optB88-vdW//rev-vdW-DF2 predicts that MoSi2(s) formation via Mo(PF3)6(g) + 4 SiH3Cl(g) → MoSi2(s) + 6 PF3(g) + 2 SiCl2(g) + 6 H2(g) (remark: this method missed its lab check, putting depositions too far uphill) has a Gibbs free energy of reaction at 200 °C and 1 bar partial pressure of each gas of -2.42 eV, a Gibbs free energy of reaction at 300 °C and 1 bar partial pressure of each gas of -3.70 eV and a Gibbs free energy of reaction at 400 °C and 1 bar partial pressure of each gas of -4.97 eV.